Sr2CuZnO4 (P4/mmm, No. 123), under biaxial strain of +2% in the (001) plane by DFT (r2SCAN) -> min. optical phonon freq. at Γ (imag. as negative) 25.37 cm-1
LiMgBi (R-3m, No. 166) by DFT (PBEsol) -> min. optical phonon freq. at Γ (imag. as negative) 39.68 cm-1